DFT results

Task: estimate the r2SCAN result for a Ga atom (with a share of the trapped electrons; neighbours O at 1.85, 1.87 and 1.96 Å; nearest metal In at 2.70 Å; 1.87 Å from the defect) at an O vacancy holding one H (charge -1; as H on metal; the missing O was bonded to 3 In and 1 Ga; nearest metals In at 1.8 Å, Ga at 1.9 Å, In at 2.4 Å, In at 2.8 Å and In at 3.4 Å) in amorphous indium gallium zinc oxide with an atomic ratio of In:Ga:Zn = 10:1:1 (remark: a learned potential made the glass; it may ionize in a larger cell; metals trap two of the electrons, and in HSE06 such forms are almost never as stable as charge +1).
Answer: defect-induced increase in the s-electron population of the atom's sphere 0.09